Formula	Case	Functional	Remark	Result
F-43m SiGe host with magnesium incorporated at 3.12% of the silicon lattice positions (7.3×10²⁰ cm⁻³)	long-range-ordered alloy, regularly spaced neutral dopants, constrained to the pristine r2SCAN cell, no SO coupling	LAK on r2SCAN geometries	not checked against measurements; its carriers are neither clearly free nor bound	total magnetic moment per dopant 1.55 μ_B; spin magnetic moment at the Mg site 0.04 μ_B; magnetic moment on the atoms neighboring Mg 0.42 μ_B
clean C54 TiSi₂(001) surface	surface Si atom (bonded to Si and 4 Ti, and to Ga of the adsorbate; level with the adsorbate-free surface's top heavy atom) beside reacted GaCl3 (split into Ga (on Si) and 3 × Cl (on Ti)), adsorbed at a surface density of 0.64 × 10¹⁴ per cm²	r2SCAN on r2SCAN+rVV10 geometries	the thin slab distorts; the surface is metastable, as it has a lower form; other products may be lower	ground-state partial charge on Si from Bader analysis -0.62 e; Bader charge of Si with the core hole (hole charge included) -1.09 e